DFT results

Crystal & Case & Method & Remark & Isotropic ⁵⁹Co hyperfine coupling a [MHz] & Axial ⁵⁹Co hyperfine coupling b (A∥ = a + 2b) [MHz] \\
\hline
antiferrodistortive strontium titanate & Co atom occupying a Ti lattice site, charge -2, spin 3/2, about Ci symmetry, nucleus: Co with 6 O at 2.05 Å, part of the defect and with the most spin & r2SCAN on HSE06 geometries & transition-metal guests' couplings missed their lab check; some of the distortion may be the host's own; the orbital term is left out, and may be large; in a test radical the isotropic part was over 25% off the all-electron value & -150 & 29.1 \\